Simulation summary

Formula	Space group	Method	Formation energy per atom [eV/atom]
tetragonal Sr4Zn	I4/m	PBEsol	0.0